[r2SCAN meta-GGA] baddeleyite (zirconium oxide), Pd_Zr, total spin moment of 1 μB in the -3 charge state and 0 μB in the -4 charge state (remark: it has rearranged away from the named sites; a lower electronic state was found; the host also self-traps holes; such energies were too low in their lab check): vertical transition energy for radiative hole capture, initial charge state -4 = 1.95 eV
[r2SCAN molecular dynamics] hydroxylated monoclinic HfO2(-111), with 2.3 terminal OH and 2.3 bridging OH per nm², after adding 3.1 HF per nm², one impact of a neutral 25 eV Ar atom, incident at 90° to the surface plane, undeflected path 0.31 Å from Hf and 1.68 Å from O, respectively 2.1 and 1.6 Å beneath the highest host atom, depth positive below that atom, target temperature 0 K (remark: one trajectory, not a mean): E_k(projectile) at t = 39.6 fs = 10.22 eV, E_k(projectile) at t = 48.6 fs = 11.71 eV, E_k(projectile) at t = 57.6 fs = 11.81 eV, E_k(projectile) at t = 66.6 fs = 11.82 eV, E_k(projectile) at t = 75.6 fs = 11.85 eV, E_k(projectile) at t = 84.6 fs = 11.87 eV
[ωB97X-D3(BJ)] reactant complex of the gas-phase protolysis Cu(dmap)2 + (CH3)2NNH2 → Cu(CH3N(CH3)NH)(dmap) + Hdmap, doublet; Hdmap: 1-dimethylamino-2-propanol, dmap: 1-dimethylamino-2-propoxide: Cu–O distance (bond broken in the reaction) = 1.91 Å, Mayer bond order of the reaction's scissile Cu–O bond = 1.00, H–N distance (bond broken in the reaction) = 1.02 Å, Mayer bond order of the reaction's scissile H–N bond = 0.96, Cu-N bond distance (bond that forms during the reaction) = 2.29 Å, Cu–N Mayer BO (bond made in the reaction) = 0.24
[PBEsol on r2SCAN geometries] RhAl (rhodium aluminide) [Pm-3m], tin diffusing by the vacancy mechanism, Sn substituting for Rh together with an Rh vacancy as the initial state, whose lowest-energy solute-vacancy complex places Sn on an Al site (remark: not checked against measurements; may not be converged with the cell's size; the host rearranges differently round the pair and the lone vacancy): impurity–vacancy binding energy (positive if attractive) = 0.52 eV
[rev-vdW-DF2] Ge(100)-(2×1), with one H on each dimer atom, ordered monolayer of the alkene C14H25F3 (Ge-H* + R-CH=CH2 → Ge-CH2CH2R*, R = 12,12,12-trifluorododecyl), 3.13 molecules per nm², 2 per cell: number of gauche defects in the tails = 0 per cell, average number of bonds between adsorbate and surface, N_b = 1 per molecule, average adsorbate–substrate bond length d(C–Ge) = 2.00 Å
[HSE06 ΔSCF] bilayer of a-Al2O3 on top of a-In3GaZn2O8, O atom (bonded to 1 H at 1.00 Å, 1 Zn at 2.00 Å and 2 In at 2.12 to 2.49 Å; bonded to the added H; 6.6 Å into the amorphous In3GaZn2O8 from the other interface) at W on In's site with added H (charge +3; spin moment 1 μB; 7.0 Å into the amorphous In3GaZn2O8 from the interface) in a stack (remark: atoms' shifts narrowly missed their lab check; one small model of the interface; the mean of any spin-split line; includes a wider rearrangement of the stack): O 1s core-level shift with respect to the mean binding energy in the interior of a-In3GaZn2O8 without the defect = 2.27 eV
[PBEsol on HSE06 geometries] wurtzite gallium(III) nitride, Cd_Ga–In_Ga pair, charge 0, spin 1/2, about Cs symmetry, nucleus: In with 4 N at 2.10 to 2.11 Å, part of the defect, 5.15 Å from the atom with the most spin: ¹¹⁵In nuclear quadrupole coupling constant = 42.9 MHz, spin density integrated over the atom's Voronoi cell = 0.004 electrons
[HSE06 on r2SCAN geometries] amorphous In-Zn-O with In:Zn = 1:5, Zn atom (bonded to 4 O; to 5 O without the defect; 3.75 Å from the defect) at an O vacancy with one H 4.0 Å away (charge -1; as H on metal; the missing O was bonded to 4 Zn; the metals nearest to the vacant site are In at 1.9 Å, Zn at 2.0 Å, Zn at 2.0 Å, Zn at 2.0 Å and In at 3.2 Å) (remark: such values missed their lab check; a learned potential made the glass; it may ionize in a larger cell; metals trap two of the electrons, and in HSE06 such forms are almost never as stable as charge +1): C_Q(⁶⁷Zn) = 20.5 MHz